Simulation summary

| compound | symmetry | case | functional | remark | substitution energy [eV] |
|---|---|---|---|---|---|
| HgWO4 (mercury tungsten oxide) | C2/c | S replacing O (4-fold site), 1/16 substitution | hybrid DFT (HSE06) | doubtful: it includes the strain energy of another functional's geometry | 2.34 |